| Formula | Symmetry | Case | Theory | Remark | Result | observed |
|---|---|---|---|---|---|---|
| AlPS2Se2 | No. 1 | - | DFT-PBEsol | without LO-TO splitting | top optical phonon 515 cm-1 | - |
| GaAlS3 | R32 | - | DFT (LDA) | - | computed smallest direct gap 1.591 eV | - |
| tetragonal antiperovskite Li2HOCl | - | - | MS1 | - | mean electron mass 0.52 m_e | - |
| half-Heusler LiMgP | F-43m | - | DFT (r2SCAN) | - | energy of formation -0.9 eV/atom | - |
| fluorite-type PtIn2 | - | shear strain of +4.5% between the [110] and [001] directions | hybrid DFT (HSE06) | without LO-TO splitting | top optical phonon 144 cm-1 | - |
| ordered Mg0.25Hg0.25Zn0.5Se | No. 156 | - | DFT (LDA) | - | mean electron mass 0.05 m_e | - |
| Ba3GeO5 | No. 215 | - | hybrid DFT (HSE06) | - | Poisson's ratio (Hill average) 0.350; longitudinal speed of sound in a polycrystal 4.497 km/s; transverse speed of sound in a polycrystal 2.163 km/s; elastic Debye temperature 270.8 K | - |
| CdPbAsSb | No. 9 | - | rVV10 | - | energy of formation 0.1 eV/atom | - |
| ordered HgSe0.75Te0.25 | No. 160 | (11-20) biaxial strain, ε = +1.2% | Stillinger-Weber (force field) | - | energy relative to the unstrained cell 1.911 meV/atom; mean in-plane stress, positive in tension 0.859 GPa | - |
| ordered Sr0.5Ca0.5S0.5Se0.5 | No. 160 | - | DFT-PBEsol | - | volume 26 Å³/atom | - |
| LaCoC2 | No. 38 | - | optB88-vdW | - | computed band gap 0.0 eV | - |
| InAl3N3P | No. 6 | - | SevenNet-0 (machine-learned potential) | - | volume 14 Å³/atom | - |
| Sr3AlO | No. 221 | in the Sr3InO lattice | TM | - | density of states within about 0.2 eV of the Fermi level 0.958 states/eV per atom | - |
| Zn2SnSiN4 | Pm | - | PET-OMAD-S (machine-learned potential) | - | shear modulus (Hill average) 66.95 GPa; Young's modulus (Hill average) 173.6 GPa; Poisson's ratio (Hill average) 0.296; longitudinal speed of sound in a polycrystal 6.336 km/s; transverse speed of sound in a polycrystal 3.410 km/s; elastic Debye temperature 494.7 K | - |
| YCo2BGe | No. 107 | - | hybrid DFT (HSE06) | - | density of states within about 0.2 eV of the Fermi level 0.324 states/eV per atom | - |
| ScZrNi4Al2 | No. 187 | - | r²SCAN+rVV10 | - | computed band gap 0.0 eV | - |
| ScNbO4 | C2/m | - | DFT (r2SCAN) | - | mean electron mass 1.03 m_e | - |
| AlSb | P63/mmc | -1% biaxial strain in the (0001) plane | rMS-RPBEl | - | density of states within about 0.2 eV of the Fermi level 0.363 states/eV per atom; mean Fermi velocity 7.780 10⁵ m/s; mean in-plane stress, positive in tension -0.648 GPa | - |
| ordered PbS0.5Se0.25Te0.25 | No. 119 | - | DFT-PBEsol | without LO-TO splitting | top optical phonon 189 cm-1 | - |
| Sr2TaNbO7 | No. 8 | - | AM05 | doubtful: it includes the strain energy of another functional's geometry | energy of mixing from Sr2Nb2O7 and Sr2Ta2O7 in the C2/m structure 0.044 meV/atom | - |
| BaHfP2 | No. 12 | - | HSEsol+SOC | - | computed band gap 0.0 eV | - |
| PbSnSe2 | P4/mmm | - | DFT (r2SCAN) | - | energy of formation -0.5 eV/atom | - |
| anatase-type ZrO2 | - | under an applied pressure of 12 GPa | DFT-PBEsol | without LO-TO splitting | top optical phonon 673 cm-1 | ZrO2 (monoclinic, P21/c) at ambient pressure: highest zone-centre phonon 757 cm⁻¹ (highest Raman-active mode, Raman spectroscopy) |
| Fr2LuAgBr6 | No. 225 | - | hybrid DFT (HSE06) | - | computed smallest direct gap 4.621 eV | - |
| In3Sn2PbSb3 | R3 | - | MACE-MPA-0 (machine-learned potential) | - | bulk modulus 28 GPa | - |
| SnPtTe4 | No. 74 | - | DFT (r2SCAN) | - | density of states within about 0.4 eV of the Fermi level 0.348 states/eV per atom | - |
| Pd3Se2 | No. 155 | under an applied pressure of 7.5 GPa | PBEsol+SOC | - | computed band gap 0.0 eV | - |
| In3BP4 | No. 25 | - | hybrid DFT (HSE06) | - | computed band gap 1.1 eV | - |
| LiCu2BiS4 | No. 121 | (001) biaxial strain, ε = +1.5% | DFT (r2SCAN) | without LO-TO splitting | top optical phonon 387 cm-1 | - |
| LaNi3Si | No. 99 | - | MACE-MPA-0 (machine-learned potential) | - | energy of formation -0.5 eV/atom | - |
| PdAgO2 | No. 53 | - | MACE-MPA-0 (machine-learned potential) | - | energy of formation -0.4 eV/atom | - |
| SnSi4C | Imm2 | at 8 GPa | DFT (LDA) | - | lowest optical phonon at the zone centre (negative if imaginary) 82.94 cm⁻¹ | - |